Calculated properties

Ru$_{5}$VTa$_{2}$ (space group Pbam), hafnium-for-vanadium substitution, site fraction 1/4
functional: GGA-PBEsol
substitution energy: -0.1 eV

Hg$_{6}$MgTe$_{7}$ (space group Cm), arsenic-for-tellurium substitution (site 7 of 7), site fraction 1/21
functional: r²SCAN
substitution energy: 1.0 eV